Crystal & Space group & Case & Theory & Remark & Result & measured \\
\hline
CdSb$_{2}$(0001) & #164 & 21.9 Å film & DFT (r2SCAN) & - & mean distance to the nearest neighbour 2.954 Å; distance between the film's outermost nuclei 19.75 Å; shortest distance between two atoms 2.841 Å & - \\
TiZn$_{3}$(0001) & #194 & 10.7 Å film & DFT (PBEsol) & - & surface energy 1.63 J/m² & - \\
Si$_{8}$C$_{7}$Ge & #25 & neutral vacant carbon site (site 3 of 5), 32-atom cell & DFT (r2SCAN) & - & mean outward shift of the defect site's first shell of neighbours -0.005 Å; largest shift of a host atom 0.232 Å & - \\
Sc$_{6}$CoAg$_{2}$ & #38 & zirconium-on-scandium substitution (site 2 of 4), 1 in 18 & BEEF-vdW & doubtful: it includes the strain energy of another functional's geometry & substitution energy -0.04 eV & - \\
Ag$_{4}$SbSe$_{4}$(110) & #12 & 7.4 Å film & DFT (PBEsol) & - & electron affinity 5.29 eV & - \\
Ba$_{4}$AgGe(001) & #15 & 12.3 Å film & DFT (r2SCAN) & - & work function 2.24 eV & - \\
TiV4Mo3 & P4/mmm & neutral Ti-on-V antisite, 32-atom cell & rMS-RPBEl & - & density of states within about 0.4 eV of the Fermi level 1.245 states/eV per atom & - \\
Lu3ScNi2Ga2 & I4mm & - & DFT (r2SCAN) & - & density of states within about 0.4 eV of the Fermi level 0.521 states/eV per atom; energy of mixing from Sc2NiGa and Lu2NiGa in the P4/mmm structure 4.990 meV/atom & - \\
PtNiCu$_{2}$ & #139 & rhodium-on-nickel substitution, 1 in 8 & DFT (PBEsol) & - & density of states within about 0.4 eV of the Fermi level 1.358 states/eV per atom; spin polarisation near the Fermi level -8.80 %; net spin moment of the cell 1.662 μB; largest spin moment on one atom 0.187 μB & - \\
MnNi$_{2}$S$_{6}$ & #12 & - & rVV10 & - & net magnetic moment 0.32 μB per atom & - \\
ScZrN$_{2}$ & #166 & oxygen-on-nitrogen substitution, 1 in 14 & hybrid DFT (HSE06) & - & density of states within about 0.4 eV of the Fermi level 0.197 states/eV per atom & - \\
La$_{2}$Au$_{4}$Ga$_{3}$Si & #21 & cadmium-on-gold substitution (site 1 of 3), 1 in 12 & r2SCAN+D4+SOC & doubtful: it includes the strain energy of another functional's geometry & substitution energy 0.55 eV & - \\
Hf$_{2}$TiS$_{4}$Se$_{2}$ & #12 & - & DFT-LDA & doubtful: it includes the strain energy of another functional's geometry & formation energy -1.58 eV per atom & - \\
Ba$_{2}$SnBi$_{2}$ & #127 & neutral vacant barium site, 30-atom cell & DFT (r2SCAN) & - & density of states within about 0.4 eV of the Fermi level 0.427 states/eV per atom & - \\
Hf4SSe6Te & P3m1 & neutral Se vacancy (site 1 of 6), 36-atom cell, from the pure elements & MACE-MPA-0 (machine-learned potential) & doubtful: it includes the strain energy of another functional's geometry & formation energy 2.80 eV & - \\
CsAc$_{2}$F$_{7}$ & #65 & - & DFT (PBEsol) & - & mean electron effective mass 0.53 electron masses & - \\
TiAs(001) & #198 & 12.5 Å film & DFT (r2SCAN) & - & mean distance to the nearest neighbour 2.559 Å; distance between the film's outermost nuclei 11.49 Å; shortest distance between two atoms 2.495 Å & - \\
GeSi2 & P63/mmc & Ga substituting for Ge, 1 in 12 & TM & doubtful: it includes the strain energy of another functional's geometry & substitution energy 0.30 eV & - \\
FeAsSe(010) & #14 & 14.5 Å film & r2SCAN+rVV10 & doubtful: the gap is so narrow that the bands may be crossed or inverted & theoretical smallest direct gap 0.314 eV & bulk FeAsSe (arsenopyrite type, P21/c): band gap 0.6 eV (ceramic, thermal gap, from resistivity at 600-900 K, resistivity vs temperature) \\
W$_{3}$Ag & #221 & chromium-on-tungsten substitution, 1 in 24 & hybrid DFT (HSE06) & - & density of states within about 0.4 eV of the Fermi level 0.449 states/eV per atom & - \\
Ba2As & Pnma & neutral Ba vacancy (9-fold site), 24-atom cell & hybrid DFT (HSE06) & - & density of states within about 0.4 eV of the Fermi level 0.647 states/eV per atom & - \\
DyAlO$_{3}$ perovskite & - & - & hybrid DFT (HSE06) & - & net magnetic moment 1.00 μB per atom & - \\
Sc$_{2}$MnNi$_{2}$ & #12 & - & hybrid DFT (HSE06) & - & density of states within about 0.4 eV of the Fermi level 0.481 states/eV per atom; largest spin moment on one atom 4.010 μB & - \\
Ca$_{2}$SnO$_{4}$(100) & #55 & 11.5 Å film & HSE12s & - & ionization potential 6.83 eV & - \\
GaCuO$_{2}$ & #63 & - & DFT (r2SCAN) & - & density 6.255 g/cm³; mean distance to the nearest neighbour 1.890 Å; mean distance from Ga to its 6 nearest neighbours 1.992 Å & GaCuO2 (R-3m): density 6.034 g/cm³ (X-ray) \\
Ti$_{2}$TaMn & #123 & - & MACE-MPA-0 (machine-learned potential) & - & bulk modulus 177 GPa & - \\
Sn$_{2}$GeSe$_{3}$(11$\bar{2}$0) & #156 & 8.2 Å film & DFT (PBEsol) & - & theoretical smallest direct gap 0.759 eV & - \\
BeCdSe$_{2}$ & #122 & - & PET-OMat-S (machine-learned potential) & - & shear modulus (Hill average) 29.62 GPa; Young's modulus (Hill average) 75.87 GPa; elastic constant C11 90.27 GPa; elastic constant C12 45.23 GPa; elastic constant C13 43.89 GPa; elastic constant C33 74.64 GPa & - \\
Mg$_{2}$Zn$_{4}$S$_{5}$N & #7 & far pair & DFT (PBEsol) & - & interaction energy of the pair (negative for attraction) -0.233 eV & - \\
Ti$_{4}$CoAg & #123 & - & DFT (r2SCAN) & - & lattice constant a 2.967 Å; lattice constant c 10.74 Å & - \\
Hf$_{3}$N(11$\bar{2}$0) & #182 & 8.3 Å film & optPBE-vdW & - & density of states within about 0.2 eV of the Fermi level 1.084 states/eV per atom & - \\
TiNb3C3 & R3m & - & MACE-MPA-0 (machine-learned potential) & - & formation energy -0.59 eV per atom & - \\